- a-InGaZnO4 at a low density of 5.53 g/cm³, Ga atom (bonded to 4 O; 3.97 Å from the defect) at an O vacancy holding one H (charge +1; as H on metal; the missing O was bonded to 3 In and 1 Ga; nearest metals Ga at 1.9 Å, In at 2.5 Å, In at 2.5 Å, In at 2.6 Å and Ga at 3.3 Å): LAK on r2SCAN geometries (remark: such values missed their lab check; a learned potential made the glass) ⁷¹Ga quadrupolar coupling constant C_Q 23.7 MHz
- amorphous gallium-zinc oxide (5:1 Ga:Zn), Ga atom (bonded to 4 O at 1.82 to 1.88 Å) (the higher in coupling of 2 such), defect-free, melt-quenched sample 1: HSE06 on r2SCAN geometries (remark: such values missed their lab check; a learned potential made the glass) ⁷¹Ga quadrupolar coupling constant C_Q 17.0 MHz
- amorphous In-Ga-Zn oxide (In:Ga:Zn = 1:2:1), Ga atom (bonded to 4 O; 3.41 Å from the defect) at an O vacancy (charge +2; the missing O was bonded to 3 Ga; nearest metals Ga at 2.5 Å, Ga at 2.7 Å, Ga at 3.3 Å, Zn at 3.3 Å and Zn at 3.4 Å): HSE06 on r2SCAN geometries (remark: such values missed their lab check; a learned potential made the glass; includes a lasting rearrangement of the glass) ⁷¹Ga quadrupolar coupling constant C_Q -22.7 MHz
- amorphous indium-gallium oxide (1:5 In:Ga), Ga atom (bonded to 4 O; 3.18 Å from the defect) at interstitial H (charge -1; as H on metal; nearest metals Ga at 1.6 Å, In at 2.5 Å, Ga at 3.0 Å, Ga at 3.2 Å and Ga at 3.5 Å): r²SCAN (remark: such values missed their lab check; a learned potential made the glass; usually not the lowest form at this charge) ⁷¹Ga quadrupolar coupling constant C_Q 11.9 MHz, η (EFG) 0.77
- Ga2O3 (amorphous), Ga atom (bonded to 5 O; 2.70 Å from the defect) at interstitial H (charge -1; as a hydroxyl; nearest metals Ga at 2.5 Å, Ga at 2.5 Å, Ga at 2.6 Å, Ga at 2.7 Å and Ga at 2.7 Å): LAK on r2SCAN geometries (remark: such values missed their lab check; a learned potential made the glass; metals trap two of the electrons, and in HSE06 such forms are almost never as stable as charge +1; includes a lasting rearrangement of the glass) ⁷¹Ga quadrupolar coupling constant C_Q 9.9 MHz
- amorphous gallium-zinc oxide (2:1 Ga:Zn), Ga atom (bonded to 4 O; 3.21 Å from the defect) at an O vacancy holding one H (charge -1; as H on metal; the missing O was bonded to 2 Ga and 2 Zn; nearest metals Ga at 1.1 Å, Ga at 1.7 Å, Zn at 2.5 Å, Ga at 3.2 Å and Zn at 3.4 Å): LAK on r2SCAN geometries (remark: such values missed their lab check; a learned potential made the glass; metals trap two of the electrons, and in HSE06 such forms are almost never as stable as charge +1; includes a lasting rearrangement of the glass) ⁷¹Ga quadrupolar coupling constant C_Q 14.5 MHz
- amorphous 2:1:2 indium-gallium-zinc oxide, Ga atom (bonded to 5 O at 1.83 to 2.20 Å), defect-free, melt-quenched sample 2: LAK on r2SCAN geometries (remark: such values missed their lab check; a learned potential made the glass) ⁷¹Ga quadrupolar coupling constant C_Q -31.3 MHz
- amorphous In-Ga-Zn oxide (In:Ga:Zn = 2:2:1), Ga atom (bonded to 4 O at 1.82 to 1.89 Å) (the higher in coupling of 2 such), defect-free, quenched sample 1: LAK on r2SCAN geometries (remark: such values missed their lab check; a learned potential made the glass) ⁷¹Ga quadrupolar coupling constant C_Q 9.1 MHz
- amorphous In-Ga-Zn oxide (In:Ga:Zn = 1:3:2), Ga atom (bonded to 4 O at 1.82 to 1.86 Å) (the 2nd highest in coupling of 3 such), defect-free, quenched sample 7: HSE06 on r2SCAN geometries (remark: such values missed their lab check; a learned potential made the glass) ⁷¹Ga quadrupolar coupling constant C_Q -13.3 MHz
- amorphous In-Ga-Zn oxide (In:Ga:Zn = 2:3:1), Ga atom (bonded to 5 O; 2.93 Å from the defect) at an O vacancy holding two H (charge 0; as two H on metals; the missing O was bonded to 2 In, 1 Ga and 1 Zn; nearest metals In at 1.8 Å, Ga at 2.1 Å, Zn at 2.4 Å, In at 2.4 Å and In at 3.4 Å): LAK on r2SCAN geometries (remark: such values missed their lab check; a learned potential made the glass) ⁷¹Ga quadrupolar coupling constant C_Q 12.6 MHz